Simulation summary

wurtzite aluminum nitride, S–Ti defect pair (SN–TiAl), charge 0, spin 1, about C3v symmetry, nucleus: N with 4 Al at 1.93 to 1.94 Å and 1 Ti at 2.42 Å, 2.42 Å from the atom with the most spin / DD-PBE0 on HSE06 geometries / isotropic ¹⁴N hfcc: -1.06 MHz / nitrogen-14 anisotropic hyperfine parameter (A∥ − a)/2: -0.38 MHz / ¹⁴N nuclear quadrupole coupling constant: 0.53 MHz / Voronoi spin population of the atom: 0.040 electrons
wurtzite gallium nitride in P6_3mc, hexagonal, Fe–N defect pair (Fe_Ga–N_i), charge +1, spin 5/2, about C1 symmetry, nucleus: N with 1 N at 1.25 Å, 1 Fe at 1.90 Å and 1 Ga at 1.91 Å, part of the defect, 1.9 Å from the atom with the most spin / DD-PBE0 on HSE06 geometries (remark: a state with opposed spins is lower; not HSE06's ground state) / isotropic ¹⁴N hfcc: 6.31 MHz / nitrogen-14 anisotropic hyperfine parameter (A∥ − a)/2: 6.72 MHz / Voronoi spin population of the atom: 0.444 electrons
boron nitride (BN) in F-43m, cubic, Mg–H defect pair (Mg_B–H_i), charge -1, spin 1/2, about C3v symmetry, nucleus: N with 4 B at 1.56 to 1.57 Å, 3.09 Å from the atom with the most spin / r²SCAN on HSE06 geometries (remark: this charge is never the stable one; in a test radical the isotropic part was over 25% off the all-electron value) / isotropic ¹⁴N hfcc: 5.58 MHz / nitrogen-14 anisotropic hyperfine parameter (A∥ − a)/2: 0.18 MHz